VTa$_{4}$NbC$_{6}$ in P3m1, #156; DFT-PBEsol; c$_{33}$: 565.8 GPa; c$_{44}$: 260.3 GPa; Poisson's ratio (Hill): 0.228; longitudinal wave velocity of the polycrystalline aggregate: 7.166 km/s; isotropic aggregate V$_{S}$: 4.254 km/s; elastic Debye temperature θ$_{D}$: 638.3 K
Sn2CGe in R3m; DFT-PBEsol; c$_{33}$: 157.4 GPa; c$_{44}$: 33.38 GPa; Poisson's ratio (Hill): 0.284; empirical-model Hv: 5.553 GPa; longitudinal wave velocity of the polycrystalline aggregate: 4.457 km/s; isotropic aggregate V$_{S}$: 2.449 km/s
ZrRu4Si3 in P4/mmm; DFT-PBEsol; c$_{33}$: 394.6 GPa; c$_{44}$: 74.30 GPa; Poisson's ratio (Hill): 0.328; longitudinal wave velocity of the polycrystalline aggregate: 6.580 km/s; isotropic aggregate V$_{S}$: 3.331 km/s; elastic Debye temperature θ$_{D}$: 468.2 K
Ca$_{2}$Pt$_{3}$Zn in R-3m, #166; DFT-HSE06; c$_{33}$: 195.3 GPa; c$_{44}$: 36.08 GPa; Poisson's ratio (Hill): 0.304; longitudinal wave velocity of the polycrystalline aggregate: 4.136 km/s; isotropic aggregate V$_{S}$: 2.195 km/s; elastic Debye temperature θ$_{D}$: 275.8 K
KSrBiBr$_{6}$ in P312, #149; DFT-PBEsol; c$_{33}$: 9.84 GPa; c$_{44}$: 4.43 GPa; Poisson's ratio (Hill): 0.339; longitudinal wave velocity of the polycrystalline aggregate: 2.038 km/s; isotropic aggregate V$_{S}$: 1.005 km/s; elastic Debye temperature θ$_{D}$: 99.41 K
Zr$_{2}$CrZn$_{3}$ in R-3m, #166; DFT-PBEsol; c$_{33}$: 208.1 GPa; c$_{44}$: 75.89 GPa; highest Γ-point phonon frequency of the simulation cell: 314.8 cm^-1; maximum local spin moment: 1.970 Bohr magnetons; Poisson's ratio (Hill): 0.281; longitudinal wave velocity of the polycrystalline aggregate: 5.010 km/s
K$_{2}$CaCdSb$_{2}$ in P-4m2, #115; DFT-PBEsol; c$_{33}$: 36.23 GPa; c$_{44}$: 9.53 GPa; Poisson's ratio (Hill): 0.259; longitudinal wave velocity of the polycrystalline aggregate: 3.218 km/s; isotropic aggregate V$_{S}$: 1.834 km/s; elastic Debye temperature θ$_{D}$: 188.2 K
WPtRu in P4/nmm, #129; DFT-PBEsol; c$_{33}$: 506.5 GPa; c$_{44}$: 113.5 GPa; direction-averaged Drude plasma frequency: 5.498 eV; in-plane Drude plasma frequency: 6.395 eV; (ρλ)_avg over directions: 9.401 10⁻¹⁶ Ω m²; product of resistivity and electron mean free path in the ab plane: 6.913 10⁻¹⁶ Ω m²
Ga4AlSb4As in I-4m2; DFT (LDA); c$_{33}$: 90.60 GPa; c$_{44}$: 43.72 GPa; Poisson's ratio (Hill): 0.249; empirical-model Hv: 5.332 GPa; longitudinal wave velocity of the polycrystalline aggregate: 4.431 km/s; isotropic aggregate V$_{S}$: 2.561 km/s
V4SiSnC2 in P-6m2; DFT-PBEsol; c$_{33}$: 313.0 GPa; c$_{44}$: 131.7 GPa; Poisson's ratio (Hill): 0.267; longitudinal wave velocity of the polycrystalline aggregate: 7.133 km/s; isotropic aggregate V$_{S}$: 4.020 km/s; elastic Debye temperature θ$_{D}$: 580.9 K
LaRuIrGa$_{2}$ in I-4m2, #119; DFT-PBEsol; c$_{33}$: 176.9 GPa; c$_{44}$: 31.92 GPa; direction-averaged Drude plasma frequency: 2.902 eV; in-plane Drude plasma frequency: 2.785 eV; intraband plasma frequency ω$_{p}$ (E ∥ c): 3.123 eV; (ρλ)_avg over directions: 23.74 10⁻¹⁶ Ω m²
Ta$_{2}$WMoN$_{4}$ in P3m1, #156; DFT-PBEsol; c$_{33}$: 792.5 GPa; c$_{44}$: 251.3 GPa; Poisson's ratio (Hill): 0.237; longitudinal wave velocity of the polycrystalline aggregate: 7.005 km/s; isotropic aggregate V$_{S}$: 4.112 km/s; elastic Debye temperature θ$_{D}$: 625.0 K
NbNiSi in P-62m, #189; DFT-PBEsol; c$_{33}$: 330.1 GPa; c$_{44}$: 151.3 GPa; Poisson's ratio (Hill): 0.269; longitudinal wave velocity of the polycrystalline aggregate: 7.088 km/s; isotropic aggregate V$_{S}$: 3.984 km/s; elastic Debye temperature θ$_{D}$: 557.1 K
YZrPb in P4/nmm, #129; DFT-PBEsol; c$_{33}$: 154.7 GPa; c$_{44}$: 34.24 GPa; Poisson's ratio (Hill): 0.311; longitudinal wave velocity of the polycrystalline aggregate: 3.819 km/s; isotropic aggregate V$_{S}$: 2.001 km/s; elastic Debye temperature θ$_{D}$: 225.1 K
NbMo4Pt2Al in P-4m2; DFT-PBEsol; c$_{33}$: 421.9 GPa; c$_{44}$: 59.39 GPa; Poisson's ratio (Hill): 0.346; longitudinal wave velocity of the polycrystalline aggregate: 5.520 km/s; isotropic aggregate V$_{S}$: 2.677 km/s; elastic Debye temperature θ$_{D}$: 359.9 K
TiNi$_{4}$ in I4/m, #87; DFT-PBEsol; c$_{33}$: 275.1 GPa; c$_{44}$: 114.8 GPa; Poisson's ratio (Hill): 0.338; longitudinal wave velocity of the polycrystalline aggregate: 6.149 km/s; isotropic aggregate V$_{S}$: 3.046 km/s; elastic Debye temperature θ$_{D}$: 455.2 K